{"compound": "single Sc atom on freestanding GaS monolayer with one S vacancy in the top S layer", "method": "rev-vdW-DF2 on r2SCAN+rVV10 geometries", "remark": "not checked against measurements; leaving the opening costs more", "barrier to pass through the sheet from its deepest site [eV]": 2.16}
{"compound": "polar orthorhombic Hf0.5Zr0.5O2 (space group 29) with cation-site Sc at 6.25% and compensating O vacancies on 1.56% of the O sublattice", "system": "(111)-oriented film, ε = -2% (biaxial), one Hf15Zr15Sc2O63 special quasirandom structure, monodomain, x1 along the long cell axis, x3 along P referenced to fluorite", "method": "r²SCAN", "remark": "not checked against measurements", "elastic constant C11 [GPa]": 408, "elastic constant C22 [GPa]": 408, "elastic constant C33 [GPa]": 406, "elastic constant C23 [GPa]": 141, "elastic constant C13 [GPa]": 133, "elastic constant C12 [GPa]": 172}
{"compound": "adsorbed RuH2(PF3)4 on Al-terminated RuAl(100)", "method": "optB88-vdW//rev-vdW-DF2", "remark": "the same calculation in rev-vdW-DF2 missed its lab check; some starts fell apart, so it may be short-lived", "adsorption energy (negative if bound) [eV]": -0.83, "formation energy (against Ru(s), HF(g), PH3(g) and H2(g)) [eV]": -9.09}
{"compound": "an isolated pair of neutral Na atoms", "system": "lowest electronic state found, relative to the separate atoms", "method": "scalar-relativistic ωB97M-V", "remark": "not checked against measurements", "interaction energy (0.8 Å apart) [eV]": 92.08, "interaction energy (0.9 Å apart) [eV]": 56.13, "interaction energy (1 Å apart) [eV]": 34.19, "interaction energy (1.1 Å apart) [eV]": 21.11, "interaction energy (1.2 Å apart) [eV]": 13.29, "interaction energy (1.3 Å apart) [eV]": 8.559}
{"compound": "amorphous 4:1:1 indium-gallium-zinc oxide", "system": "In atom (neighbours O at 2.14, 2.18, 2.18, 2.24 and 2.36 Å; H at 1.89 Å; nearest metal Zn at 3.14 Å; 1.89 Å from the defect) at interstitial H (charge -1; as H on metal; nearest metals In at 1.9 Å, Zn at 2.0 Å, In at 2.0 Å, Ga at 3.2 Å and In at 3.5 Å)", "method": "r2SCAN ΔSCF", "remark": "not checked against measurements; a learned potential made the glass; usually not the lowest form at this charge; without the cell's charged background, about 0.2 eV higher per unit of positive charge", "core-level In 3d binding-energy shift (relative to its element's mean in the defect-free film) [eV]": -0.16}
{"compound": "EtCOOH adsorbed on bare Si(100), with buckled dimers (p(2×2))", "system": "coverage 0.85 per nm², intact", "method": "r2SCAN+rVV10", "deformation energy of the surface [eV]": 0.33, "deformation energy of the adsorbate [eV]": 2.79, "interaction energy of the deformed adsorbate and surface [eV]": -4.79, "nonlocal dispersion term of the adsorption energy [eV]": -0.27}
{"compound": "gaseous InH3(OH2)", "system": "name: aquatrihydridoindium", "method": "ωB97M-V without VV10//ωB97X-D3(BJ)", "dipole moment [D]": 3.46}
{"compound": "AlN:Lu (4.17 cat%), layered hexagonal structure with the layers fixed flat", "system": "σ = 0, single SQS configuration, Al46Lu2N48", "method": "GGA-PBEsol", "remark": "not checked against measurements", "energy relative to the wurtzite phase [meV per formula unit]": 176.6}
{"compound": "clean Si(001)-2×1 terminated by a monolayer of Ge", "system": "reaction Bi (adatom) + Ge (top layer) → Bi (top layer) + Ge (adatom) (an adatom's exchange into the top layer), 2.36 nm² simulation cell", "method": "RPBE//r2SCAN+rVV10", "remark": "not checked against measurements", "activation barrier [eV]": 0.79, "reverse barrier [eV]": 1.09}
{"compound": "process e⁻ + ZnF(OH) → ZnF⁻ + OH (DEA, gas phase)", "method": "ωB97M-V//ωB97X-D3(BJ)", "remark": "not checked against measurements", "thermochemical threshold energy at 0 K [eV]": 2.14}
{"compound": "amorphous In-Ga-Zn oxide (In:Ga:Zn = 2:1:3)", "system": "Zn atom (with a share of the trapped electrons; neighbours O at 1.96, 2.01 and 2.07 Å; nearest metal In at 2.59 Å; 3.77 Å from the defect) at an O vacancy holding one H (charge -1; as H on metal; the missing O was bonded to 2 In and 2 Zn; nearest metals Zn at 1.9 Å, In at 1.9 Å, Zn at 2.3 Å, In at 2.6 Å and Zn at 3.7 Å)", "method": "r2SCAN ΔSCF", "remark": "not checked against measurements; a learned potential made the glass; it may ionize in a larger cell; metals trap two of the electrons, and in HSE06 such forms are almost never as stable as charge +1; without the cell's charged background, about 0.2 eV higher per unit of positive charge", "core-level Zn 2p binding-energy shift (relative to its element's mean in the defect-free film) [eV]": 0.17}
{"compound": "isolated neutral Mo–Re diatomic system", "system": "most stable electronic state found, E = 0 for the dissociated atoms", "method": "scalar-relativistic MP2", "remark": "not checked against measurements", "interaction energy (0.4 Å apart) [eV]": 7220.2, "interaction energy (0.45 Å apart) [eV]": 5042.0, "interaction energy (0.5 Å apart) [eV]": 3547.4, "interaction energy (0.6 Å apart) [eV]": 1883.7, "interaction energy (0.7 Å apart) [eV]": 1075.8, "interaction energy (0.8 Å apart) [eV]": 629.6}
{"compound": "clean (0001) surface of ruthenium", "system": "Cl atom (in Cl3Mo; bonded to Mo, and to 2 Ru of the surface) of the adsorbed product of the step MoCl4* → MoCl3* + Cl* (earlier: MoCl5 dissociates at its bond to Cl), adsorbate coverage of 0.99 per nm²", "method": "RPBE ΔSCF on r2SCAN+rVV10 geometries", "remark": "not checked against measurements; the product may have lower forms", "core-level Cl 2p3/2 binding-energy shift (relative to Cl bonded to H in gaseous HCl, after adding the adsorbate-free surface's work function) [eV]": -3.77}
{"compound": "adsorbed O2 on Si-terminated Mo3Si(110)", "method": "optB88-vdW//rev-vdW-DF2", "remark": "the same calculation in rev-vdW-DF2 missed its lab check", "adsorption energy (negative if bound) [eV]": -2.59, "formation energy (against H2O(g) and H2(g)) [eV]": 2.18}
{"compound": "Ti-substituted Pca2₁ Hf0.5Zr0.5O2, 9.38% of cation sites", "system": "fully relaxed (zero stress), one Zr15Hf14Ti3O64 SQS realization, single ferroelectric domain, Voigt axes 1 ∥ long lattice vector and 3 ∥ P counted from fluorite", "method": "HSE", "remark": "not checked against measurements", "piezoelectric constant d33 [pm/V]": -2.2, "piezoelectric constant d31 [pm/V]": -10.5, "piezoelectric constant d32 [pm/V]": -1.6, "piezoelectric constant d15 [pm/V]": -9.5, "piezoelectric constant d24 [pm/V]": 6.8, "piezoelectric constant d33,f of a clamped film (along c) [pm/V]": -4.50}
{"compound": "O2 adsorbed on bare CoSi2(111), ending in a Si-Co-Si trilayer", "system": "coverage 0.91 per nm², intact", "method": "r2SCAN+rVV10", "remark": "at best metastable, as a reacted form is lower in r2SCAN+rVV10; a bond of the surface opens", "shortest bond from adsorbate O to surface Si [Å]": 1.69, "largest change in O-O bond length on adsorption [Å]": 0.291}
{"compound": "amorphous SiO2 with 4.1 OH per nm²", "system": "Si2Cl6 adsorbed, 1.45 nm² cell", "method": "HSE06-D3(BJ)//r2SCAN+rVV10", "remark": "not checked against measurements; one patch of a glass that a learned potential made; the slab has a lower form", "molecular adsorption energy (negative if bound) [eV]": -0.97}
{"compound": "AlN:Zn,Hf (16.7 and 16.7 cat%, respectively), layered hexagonal structure with the layers fixed flat", "system": "σ = 0, single SQS configuration, Al32Zn8Hf8N48", "method": "GGA-PBEsol", "remark": "not checked against measurements", "lattice constant a [Å]": 3.393, "lattice constant c [Å]": 4.331}
{"compound": "β-trisilicon tetranitride", "system": "O substitutional on N adjacent to a C substitutional on Si, charge -1, on the N site with 3 Si at 1.73 to 1.74 Å, atom: Si with 1 O at 1.63 Å and 3 N at 1.72 to 1.73 Å, 1.6 Å from the defect", "method": "HSE06 ΔSCF on r2SCAN geometries", "remark": "such values missed their lab check; the frozen core may make Si's shifts 10 to 20% too large", "core-level Si 2p binding-energy shift (relative to the perfect crystal) [eV]": -0.22}
{"compound": "clean (110) surface of molybdenum", "system": "I atom (bonded to 3 Mo of the surface) of reacted EtI (split into C2H5 (on Mo) and I (on Mo)), adsorbate coverage of 0.89 per nm²", "method": "PBEsol ΔSCF on r2SCAN+rVV10 geometries", "remark": "its lab check passed, but had no case like this; other products may be lower", "core-level I 3d5/2 binding energy (from the Fermi level, calibrated to one measured line) [eV]": 620.19}
{"compound": "reaction Ti(N(CH3)2)2Cl* + AlH(CH3)2Cl* → Ti(N(CH3)2)2(CH3)Cl* + AlH(CH3)Cl* on Al-terminated Al3Ti(110)", "method": "rev-vdW-DF2", "remark": "this method puts whole depositions too far uphill", "reaction energy (each species adsorbed separately) [eV]": 0.01}
{"compound": "SiN(CH3)2* + H* → HN(CH3)2* + Si* step on the Ni/Si-terminated (111) facet of NiSi", "method": "optB88-vdW//rev-vdW-DF2", "remark": "not checked against measurements", "reaction energy (each species adsorbed separately) [eV]": -0.05}
{"compound": "adsorbed acetylacetonato complex AlH2(acac) on Rh(111)", "system": "acac: acetylacetonate", "method": "r2SCAN+rVV10//rev-vdW-DF2", "remark": "the same calculation in rev-vdW-DF2 missed its lab check on binding energies; some starts fell apart, so it may be short-lived; the slab's lower magnetic state isn't used", "harmonic free energy of adsorption at 10 Pa (200 °C) [eV]": -1.93, "harmonic free energy of adsorption at 10 Pa (300 °C) [eV]": -1.62, "harmonic free energy of adsorption at 10 Pa (400 °C) [eV]": -1.32}
{"compound": "bare (0001)-oriented α-Al2O3 substrate", "system": "ordered monolayer of the carboxylic acid C12H24O3 (R-COOH → RCOO* + H*, R = 11-hydroxyundecyl, H* on a surface anion), Γ = 5.11 molecules nm⁻², 1/cell", "method": "rev-vdW-DF2", "remark": "this kind of calculation missed its lab check", "monolayer thickness (from the uncoated surface's top atom to the molecules', not counting H) [Å]": 15.7}
{"compound": "c-boron nitride", "system": "P interstitial defect, in the q = +3 charge state", "method": "r²SCAN", "distance from P to N (the 3 nearest N) [Å]": 1.68, "stretching force constant between P and N (the 3 nearest N) [eV/Å²]": 19.1, "distance from P to N (the 4th nearest N) [Å]": 1.79, "stretching force constant between P and N (the 4th nearest N) [eV/Å²]": 5.5, "distance from P to B (the nearest B) [Å]": 1.91, "stretching force constant between P and B (the nearest B) [eV/Å²]": 11.5}
{"compound": "cubic carbon", "space_group": "Fd-3m, #227", "system": "substitutional Te, +2 charge state, 1 × 10²⁰ defects per cm³, excluding phonon scattering by free carriers", "method": "PBEsol (partly with r2SCAN force constants) + T-matrix and Boltzmann transport", "remark": "the same calculation in r2SCAN missed its lab check on dopants that give free carriers; from a small supercell, whose images affect the defect strongly", "lattice thermal conductivity at 300 K (with only the defect's mass change) [W/(m K)]": 521, "lattice thermal conductivity at 300 K (with only the defect's force-constant change) [W/(m K)]": 924}
{"compound": "amorphous In-Ga oxide (In:Ga = 1:5)", "system": "Ga atom (with a share of the trapped electrons; neighbours O at 1.92, 1.93, 2.00 and 2.15 Å; nearest metal Ga at 2.44 Å; 1.85 Å from the defect) at an O vacancy (charge 0; the missing O was bonded to 3 Ga; nearest metals Ga at 1.5 Å, Ga at 1.8 Å, Ga at 2.1 Å, Ga at 3.2 Å and Ga at 3.5 Å)", "method": "r²SCAN", "remark": "such values missed their lab check; a learned potential made the glass; the sign means little, as η is near 1", "quadrupole coupling C_Q of ⁷¹Ga [MHz]": -25.6, "field-gradient asymmetry η": 0.92}
{"compound": "reaction Mo((CH3)3CNH)(NH2)* → Mo((CH3)3CN)(NH2)* + H* on Mo/N-terminated β-Mo2N(001)", "method": "RPBE//rev-vdW-DF2", "remark": "the program warned about an electronic state; the barrier may be too low, as DFT didn't follow the whole path", "activation barrier from the adsorbed reactant [eV]": 1.01}
{"compound": "gaseous GeMe3(SMe)", "system": "name: (methanethiolato)trimethylgermane", "method": "ωB97X-D3(BJ)", "Hirshfeld charge on the Ge atom [e]": 0.38, "Hirshfeld charge on each methyl ligand [e]": -0.07, "Hirshfeld charge on the methanethiolato ligand [e]": -0.14}
{"compound": "molybdenite (molybdenum(IV) sulfide)", "space_group": "P6_3/mmc, #194", "system": "O substitutional on S adjacent to an O substitutional on S, 2H polytype, at the measured lattice, charge 0, atom: Mo with 2 O at 2.06 Å and 4 S at 2.40 Å, 2.1 Å from the defect", "method": "r²SCAN", "Bader charge of Mo (ground state) [e]": 1.51, "change in the Bader charge of Mo (from the perfect crystal) [e]": 0.25}
{"compound": "Ir(100) with one Ir atom 3.8 Å below the surface replaced by Sb", "method": "rev-vdW-DF2", "remark": "this method missed its lab check on pure metals; the real surface reconstructs, unlike this one", "substitution energy (Sb taken from gaseous SbH3 minus 3/2 H2, Ir returned to solid Ir) [eV]": -0.13}
{"compound": "dissociation of adsorbed SiBrCH3 into adsorbed CH3 and SiBr on the Si-terminated (112) surface of tetragonal MoSi2", "method": "optB88-vdW//rev-vdW-DF2", "remark": "the same calculation in rev-vdW-DF2 missed its lab check; the surface itself rearranges", "activation barrier from the adsorbed reactant [eV]": 1.31}